Calculated properties

compound, symmetry, case, functional, net magnetization [μ_B/atom]
PdCo3Fe4(110) surface, "I41/amd, tetragonal", 10.2-Å-thick slab, GGA-PBEsol, 2.1